Simulation summary

Within rev-vdW-DF2//r²SCAN+rVV10, the reaction O-H* + O-La(OH)2* → (O)2La(OH)* + H2O (condensation; following O-H* + LaCp3 → O-La(C5H5)2* + CpH and then O-La(C5H5)2* + H2O → O-La(C5H5)(OH)* + CpH and then O-La(C5H5)(OH)* + H2O → O-La(OH)2* + CpH; the grafted La is bonded to two O and three OH of the surface) on amorphous SiO2 with 4.1 OH per nm² (1.45 nm² cell) (remark: not checked against measurements; one patch of a glass that a learned potential made; other bonds change too) is found to have an energy change on desorption of the product molecule (adsorbed → gas) of 0.87 eV. Within HSE06-D3(BJ)//r²SCAN+rVV10 with a ωB97M-V cluster correction, the reaction N-H* + SiBr4 → N-SiBr3* + HBr (first ligand exchange) on β-Si$_{3}$N$_{4}$(0001) terminated with 6.0 NH$_{2}$ and 6.0 NH groups per nm² (periodic cell with a 1.50 nm² cross section) (remark: not checked against measurements; includes a rearrangement after desorption) is found to have an energy change on desorption of the product molecule (adsorbed → gas) of -0.06 eV.